Computed values

- BiCuO2(010) surface (C2/c): r²SCAN+U+rVV10 E_surf 0.26 J/m²
- La4O (P3m1): r2SCAN volume per atom 30.0 Å3/atom
- Ti6CN5 (C2/m): r2SCAN magnetization M 0.00 μB/atom
- AgAl3P2Te2 (P-4m2): r²SCAN+rVV10 modulus of rigidity 26 GPa, modulus of elasticity 69 GPa
- Sb4Si3O12 (I-43d): r²SCAN+rVV10 K0 48 GPa
- Ni2AlSi(10-13) surface (P63/mmc), non-spin-polarized: r2SCAN E_surf 1.95 J/m²
- Sc2TeI4 (C2/m): r²SCAN+rVV10 magnetization M 0.00 μB/atom
- La2NiSiO6 (R-3): r2SCAN volume per atom 11.1 Å3/atom
- MgGa2SnN4 (Pc): HSE06 calculated smallest direct gap 2.58 eV, calculated band gap with SOC 2.58 eV, density 5.61 g/cm3, signed distance to the hull of all other phases (positive above) 13 meV/atom
- In3Si23 (Pm-3n): r2SCAN magnetization M 0.00 μB/atom
- Mg7Cu8CdP8 (P-4m2): r2SCAN magnetization M 0.00 μB/atom
- Ca5Ni4V6O24 (I4122): r²SCAN+U+rVV10 K0 114 GPa
- DyCu4Al8 (I4/mmm): r2SCAN ΔEf -0.34 eV per atom
- Cd4PS2Cl (I-4), point defect Na_Cd: r²SCAN+rVV10, against HSE06's band edges acceptor ionization energy ΔEA from the valence band edge 1.13 eV, depth of the defect's deepest level from the nearer band edge 0.81 eV
- HfTi2B6 (R-3m): r2SCAN density 6.94 g/cm3, signed distance to the hull of all other phases (positive above) 25 meV/atom, cohesive energy (E_coh) 6.95 eV per atom, density of states at the Fermi energy 0.11 per eV per atom
- La2O2(O2) (C2/m), (11-1) surface: r2SCAN IP 4.98 eV
- CaTi2O4 (Cmcm): HSE06 magnetization M 0.00 μB/atom
- NiPd2Ag2Al2(001) surface (I4/mmm): the study of adsorption in HSE06 (starting from r²SCAN's structures) oxygen adsorption energy calculated with the HSE06 hybrid functional 2.63 eV
- PtSn4Te2 (P-3m1): r2SCAN density 7.77 g/cm3, signed distance to the hull of all other phases (positive above) 144 meV/atom, cohesive energy (E_coh) 3.52 eV per atom, density of states at the Fermi energy 0.52 per eV per atom
- Ta5GaSi3(111) surface (Pnma): r2SCAN E_surf 2.12 J/m²
- NbO2 (P21/c): r2SCAN modulus of rigidity 97 GPa [measured: NbO2 (tetragonal, I41/a): shear modulus 97.19 GPa (296 K, Hill average from single-crystal constants, ultrasonic pulse)]
- Tb5Ag2Sb (Fmmm): r²SCAN+rVV10 (remark: 4f levels left out) calculated energy gap 0.00 eV
- MnCoNiGe(110) surface (F-43m): RPBE (remark: on (110), next to Co, Mn and Ni) RPBE dissociative adsorption energy of CO (adjacent fragments) -1.19 eV
- Rb3Na2CuSb2 (R-3m): HSE06 calculated smallest direct gap 1.94 eV, calculated band gap with SOC 1.28 eV